First-principles data

The reaction Hthd → thd* + H* (by O-H scission; Hthd = 2,2,6,6-tetramethyl-3,5-heptanedione (enol)) on amorphous HfO2 with 6.7 OH/nm² (A = 2.39 nm², P = 10 Pa) was studied in transition-state theory on ωB97M-V//r2SCAN+rVV10 (remark: r2SCAN+rVV10 missed its lab check on sticking probabilities; a lower path may exist; an unconfirmed saddle; one patch of a glass that a learned potential made; other bonds change too; with estimated vibrations), where its log10 k_fwd (k_fwd in s⁻¹, adsorbed reactant) at 250 °C equals 12.6. The reaction [C2H3O2]* + AlMe3 → Me* + [C2H3O2]AlMe2 (AlMe3 = trimethylaluminium) at a full inhibitor layer of acetic acid (bound by AcOH + OH* → C2H3O2* + H2O; 3.4 per nm²) on amorphous SiO2 with 4.1 OH/nm² (A = 1.45 nm², P = 10 Pa) was studied in transition-state theory on ωB97M-V//r2SCAN+rVV10 (remark: not checked against measurements; from a constrained structure, not a true saddle; one patch of a glass that a learned potential made; the slab has a lower form; with estimated vibrations), where its log10 k_fwd (k_fwd in s⁻¹, adsorbed reactant) at 250 °C equals 1.6. Within transition-state theory on optB88-vdW//r2SCAN+rVV10, the reaction N-H* + Hf(NMe2)4 → N-Hf(NMe2)3* + HNMe2 (Hf(NMe2)4 = tetrakis(dimethylamido)hafnium) at a full inhibitor layer of (dimethylamino)trimethylsilane (bound by SiMe3(NMe2) + H* → SiC3H9* + C2H7N; 2.0 per nm²) on β-Si3N4(0001) slab carrying 6.0 OH and 6.0 NH surface groups per nm² (A = 1.50 nm², P = 10 Pa) (remark: not checked against measurements; from a constrained structure, not a true saddle; the slab has a lower form; with estimated vibrations) is found to have a log10 k_fwd (k_fwd in s⁻¹, adsorbed reactant) at 250 °C of -44.7. The reaction aniline → NHPh* + H* (by N-H scission, with the H going to the surface's O) on (110) face of tungsten with a half monolayer of atomic oxygen adsorbed in threefold hollow positions (2×1 periodicity) (A = 1.13 nm², P = 10 Pa) was studied in transition-state theory on rev-vdW-DF2//r2SCAN+rVV10 (remark: this method missed its lab check on sticking probabilities; with estimated vibrations), where its log10 k_fwd (k_fwd in s⁻¹, adsorbed reactant) at 250 °C equals 5.6.